Computed values

- the reaction N2O* → N2* + O* on Rh(111) precovered with 1.9 acac per nm², 1.57 nm² cell, acac: acetylacetonate: RPBE//rev-vdW-DF2 (remark: not checked against measurements) reaction energy relative to isolated adsorbed species, without coadsorbate interactions -2.53 eV
- reaction CH3OH* → CH3* + OH* on Ir(111) precovered with 2.5 Me-amd per nm², 1.61 nm² cell, Me-amd: N,N'-dimethylacetamidinate: rev-vdW-DF2 (remark: not checked against measurements) reaction energy relative to isolated adsorbed species, without coadsorbate interactions -0.04 eV
- elementary step Al(CH₃)₂(ads) + ZrBr₄(ads) → Al(CH₃)₂Br(ads) + ZrBr₃(ads) on Al-terminated D0_23 ZrAl₃(110): r²SCAN+rVV10//rev-vdW-DF2 (remark: this method puts whole depositions too far uphill) reaction energy relative to isolated adsorbed species, without coadsorbate interactions 0.42 eV
- reaction Al(N(CH3)2)2* → Al(N(CH3)2)* + N(CH3)2* on Al/Co-terminated CoAl(110) precovered with 14.3 Al per nm², in-plane cell area 0.91 nm²: optB88-vdW//rev-vdW-DF2 (remark: this method puts whole depositions too far uphill) reaction energy relative to isolated adsorbed species, without coadsorbate interactions 0.28 eV
- H/Si(110) at a coverage of one H on every top-layer Si atom, etch step (*Si)SiH3 → *SiH + SiH2(g) (SiH2 leaving; once the site has reacted with 2 H2), simulation cell of 1.25 nm²: rev-vdW-DF2//r²SCAN+rVV10 (remark: r2SCAN+rVV10 missed its lab check on desorption; may include the relief of strain in an etched pit) net energy change of the reaction ending in isolated products 1.90 eV
- hydrogenated amorphous carbon (a-C:H) with 36% H (modelled as C96H54), reaction C-C + HBr → C-Br + H-C of one molecule with one C-C bond, at one 1.58 Å bond picked for a low transition state, with the attacked C bonded to 4 C, and the leaving C to 1 H and 2 C at angles of 110° and 125° to the bond: rev-vdW-DF2 on r²SCAN+rVV10 geometries (remark: the same calculation in r2SCAN+rVV10 missed its lab check on reaction energies; the glass is a bond-switching model) product-state energy with the free molecule plus empty glass as the zero of energy (negative = more stable) 0.24 eV
- the reaction CH2CHCHCH2* → CH2CHCHCH* + H* on Si-terminated hexagonal MoSi2(10-11): rev-vdW-DF2 (remark: not checked against measurements) reaction energy relative to isolated adsorbed species, without coadsorbate interactions -0.23 eV
- anatase TiO₂(001) ALD starting surface with 4.7 terminal hydroxyls (OH) per nm², reaction O-H* + SiH(NMe2)3 → O-SiH(NMe2)2* + HNMe2 (first ligand exchange), A = 1.28 nm² per surface cell: r²SCAN+rVV10 (remark: not checked against measurements) reaction energy from separated reactants to separated products -1.09 eV, overall reaction energy at the best site found, separated reactants to separated products -1.20 eV, energy of the adsorbed products relative to the separated reactants, before desorption -1.23 eV, desorption energy E_des (gaseous product) 0.14 eV
- bare monoclinic HfO2(-111), reaction InMe2* → InMe* + Me* (further dissociation; following InMe3 → InMe2* + Me*; the grafted In is bonded to two O of the surface), 1.31 nm² cell: HSE06-D3(BJ)//r²SCAN+rVV10 (remark: not checked against measurements) ΔEr 1.18 eV
- the reaction CoH(PF3)4* → Co(PF3)4* + H* on Co/Si-terminated CoSi(100) precovered with 5.1 P per nm², 1.56 nm² cell: RPBE//rev-vdW-DF2 (remark: this method puts whole depositions too far uphill; the surface itself rearranges) reaction energy relative to isolated adsorbed species, without coadsorbate interactions 0.95 eV
- hydrogenated amorphous silicon carbide (SiC:H) with 42% H (modelled as Si40C44H60), reaction Si-H + HBr → Si-Br + H2 of one molecule with one Si-H bond, mean over 3 typical bonds: rev-vdW-DF2 on r²SCAN+rVV10 geometries (remark: the same calculation in r2SCAN+rVV10 missed its lab check on reaction energies; the glass is a bond-switching model; at some sites it includes a lasting rearrangement of the glass) energy change on reaction (starting from the free gas and the empty glass, by-product lost to the gas phase, negative if energetically favoured) -0.17 eV
- surface step Ru(PF₃)₂(ads) → Ru(PF₃)(ads) + PF₃(ads) on RuSi(110) (CsCl type, Ru/Si termination) with 14.4 preadsorbed Si per nm², in-plane cell area 0.97 nm²: RPBE//rev-vdW-DF2 (remark: this method puts whole depositions too far uphill; the surface itself rearranges; the layer rearranges into a higher form than its reference, and a lower one may exist; an adsorbed state may be short-lived) reaction energy relative to isolated adsorbed species, without coadsorbate interactions 0.18 eV
- AlH(CH₃)₂I* → AlH(CH₃)₂* + I*, Al/Cu-terminated η2-CuAl(001), axes b < c < a: optB88-vdW//rev-vdW-DF2 (remark: this method puts whole depositions too far uphill) reaction energy relative to isolated adsorbed species, without coadsorbate interactions -0.14 eV
- ligand dissociation over Al-terminated Ni₂Al₃(101̄1) (*Ni(CH₃C(O)CHC(CH₂)O) → *Ni + *CH₃C(O)CHC(CH₂)O): r²SCAN+rVV10//rev-vdW-DF2 (remark: this method puts whole depositions too far uphill) reaction energy relative to isolated adsorbed species, without coadsorbate interactions -0.59 eV
- *SiCl₂N(CH₃)₂ → *SiClN(CH₃)₂ + *Cl on the Co/Si-terminated CoSi₂(110) facet: RPBE//rev-vdW-DF2 (remark: not checked against measurements) reaction energy relative to isolated adsorbed species, without coadsorbate interactions 0.21 eV
- vitreous InGaZnO₄, reaction Zn-O + H2S → Zn-SH + H-O of one molecule with one Zn-O bond, for one 2.01 Å bond taken as typical, with O (coordinated to 2 Zn and 2 In, at 107°, 118° and 127° to the bond) displaced from the attacked Zn (4-fold coordinated by O): rev-vdW-DF2 on r²SCAN+rVV10 geometries (remark: the same calculation in r2SCAN+rVV10 missed its lab check on reaction energies; a learned potential made the glass; other bonds change too; the search is unsure in glasses with a metal; the molecule falls apart with no barrier) product-state energy with the free molecule plus empty glass as the zero of energy (negative = more stable) 2.24 eV
- vitreous Zr₂Al₂O₇, reaction Al-O + H2 → Al-H + H-O of one molecule with one Al-O bond, lowest value found among bonds of this type: r²SCAN on r²SCAN+rVV10 geometries (remark: the same calculation in r2SCAN+rVV10 missed its lab check on reaction energies; a learned potential made the glass; the search is unsure in glasses with a metal) product-state energy with the free molecule plus empty glass as the zero of energy (negative = more stable) 0.89 eV
- *HfH(NH₂)Cl → *Hf(NH₂)Cl + *H on the Hf/N-terminated HfN(100) facet: RPBE//rev-vdW-DF2 (remark: this method puts whole depositions too far uphill) reaction energy relative to isolated adsorbed species, without coadsorbate interactions 0.26 eV
- Ge(100)-(2×1) passivated with one I per dimer atom (two per dimer), etch step (*Ge)2(*GeI)GeI + I(g) → (*Ge)2GeI2 + *GeI• (I• breaking the Ge-Ge dimer bond), surface area of 1.28 nm² per cell: r²SCAN+rVV10 (remark: not checked against measurements; a ligand bridges two atoms, which the equation doesn't show; other bonds change too; the product isn't quite the equation's; without the halogen atom's spin-orbit coupling) ΔE_rxn (separated reactants → product) -0.21 eV
- vitreous GeS₂, reaction S-S + H2 → S-H + H-S of one molecule with one S-S bond, at one 2.06 Å bond picked for a low transition state, for a low product and as typical, with the attacked S bonded to 1 S and 1 Ge, and the leaving S to 1 S and 1 Ge at an angle of 101° to the bond: rev-vdW-DF2 on r²SCAN+rVV10 geometries (remark: the same calculation in r2SCAN+rVV10 missed its lab check on reaction energies; a learned potential made the glass) product-state energy with the free molecule plus empty glass as the zero of energy (negative = more stable) -0.93 eV
- OSG (SiCOH) with one methyl group per Si atom (modeled as Si₂₂C₂₂O₃₃H₆₆), reaction Si-CH3 + HBr → Si-Br + CH4 of one molecule with one Si-CH3 bond, average of 3 typical bonds: r²SCAN+rVV10 (remark: this method missed its lab check on reaction energies; the glass is a bond-switching model) energy change on reaction (starting from the free gas and the empty glass, by-product lost to the gas phase, negative if energetically favoured) -1.02 eV
- α-cristobalite SiO₂(101) with a single-silanol density of 4.9 × 10^14 cm⁻², etch step (*NH)3SiF + HF(g) + NH3(g) → (*NH)2SiF2 + *NH2 + NH3(g) (HF breaking the Si-N back bond, with NH3 as the proton's relay; NH in place of three of the site's O neighbours), surface area of 1.63 nm² per cell: HSE06-D3(BJ)//r²SCAN+rVV10 (remark: not checked against measurements) reaction energy from the separated reactants to the separated products -0.43 eV, lowest reaction energy found among the sites, separated reactants to separated products -0.58 eV, ΔE from separated reactants to adsorbed products, prior to desorption -1.04 eV, desorption energy of the product molecule 0.61 eV
- uncovered monoclinic ZrO₂ (1̄11), ligand transfer O* + BF3 → O-BF2* + F*, which hands F to a top Zr atom (originally bonded to 6 O), surface area of 1.33 nm² per cell: ωB97M-V//r²SCAN+rVV10 (remark: not checked against measurements; the ligand ends on another atom) ΔE_rxn (separated reactants → product) -2.26 eV, ΔE (separated reactants → product, best site) -2.47 eV
- reaction Al(CH3CH(CH2)CH3)(acac)* → Al(acac)* + CH3CH(CH2)CH3* on Al/Cu-terminated θ-CuAl2(101), acac: acetylacetonate: optB88-vdW//rev-vdW-DF2 (remark: this method puts whole depositions too far uphill) reaction energy relative to isolated adsorbed species, without coadsorbate interactions 0.84 eV
- reaction W((CH3)3CN)2(N(CH3)2)2* → W((CH3)3CN)2(CH3NCH2)(N(CH3)2)* + H* on Si-terminated tetragonal WSi2(112): RPBE//rev-vdW-DF2 (remark: this method puts whole depositions too far uphill) reaction energy relative to isolated adsorbed species, without coadsorbate interactions 0.02 eV
- vitreous La₂Si₂O₇, reaction Si-O + HCl → Si-Cl + H-O of one molecule with one Si-O bond, average of 2 typical bonds: rev-vdW-DF2 on r²SCAN+rVV10 geometries (remark: the same calculation in r2SCAN+rVV10 missed its lab check on reaction energies; a learned potential made the glass; the search is unsure in glasses with a metal; many such bonds gave no path; at some sites it includes a lasting rearrangement of the glass) product-state energy with the free molecule plus empty glass as the zero of energy (negative = more stable) 2.07 eV
- Al(CH₃CH(CH₂)CH₃)3* + RuCl₄* → Al(CH₃CH(CH₂)CH₃)3Cl* + RuCl₃* on the Al-terminated RuAl(100) surface: r²SCAN+rVV10//rev-vdW-DF2 (remark: this method puts whole depositions too far uphill; a bond is so stretched that an adsorbate may be little more than its pieces) reaction energy relative to isolated adsorbed species, without coadsorbate interactions 0.11 eV
- the reaction Rh(Cp)* → Rh(cyclo[CCHCHCHCH])* + H* on Al/Rh-terminated RhAl(110) precovered with 3.0 Cl per nm², 1.01 nm² cell: RPBE//rev-vdW-DF2 (remark: this method puts whole depositions too far uphill) reaction energy relative to isolated adsorbed species, without coadsorbate interactions 0.86 eV
- HCOOH* → COOH* + H* on Mo(110) precovered with 3.6 PF₃/nm², in-plane cell area 1.12 nm²: optB88-vdW//rev-vdW-DF2 (remark: not checked against measurements) reaction energy relative to isolated adsorbed species, without coadsorbate interactions -0.38 eV
- chlorinated α-Al2O3(0001), with 5.1 terminal Cl and 5.1 bridging OH per nm², reaction O-H* + WF6 → O-WF5* + HF (first ligand exchange), 1.37 nm² cell: rev-vdW-DF2//r²SCAN+rVV10 (remark: not checked against measurements; other bonds change too) reaction energy from separated reactants to separated products 1.89 eV, reaction energy ΔEr before product desorption, referenced to the separated reactants 1.51 eV, desorption energy of the gaseous byproduct 0.39 eV
- MoO₂Br₂(a) + H(a) → MoO₂Br(a) + HBr(a) on Mo₅Si₃(110) (Si-terminated): RPBE//rev-vdW-DF2 (remark: this method puts whole depositions too far uphill) reaction energy relative to isolated adsorbed species, without coadsorbate interactions 0.98 eV
- reaction Al(C₂H₅)₃Cl* + NiCl* → Al(C₂H₅)₂Cl* + Ni(C₂H₅)Cl* on the Al-terminated NiAl(100) surface: optB88-vdW//rev-vdW-DF2 (remark: this method puts whole depositions too far uphill) reaction energy relative to isolated adsorbed species, without coadsorbate interactions -0.66 eV